First-principles data

[r²SCAN] diffusion of the pair of substitutional Ru and a vacancy on Ni sites along the (110) twin boundary in MnP-type NiSi (remark: not checked against measurements): segregation energy relative to the same defect in bulk NiSi (negative = favourable) = -0.57 eV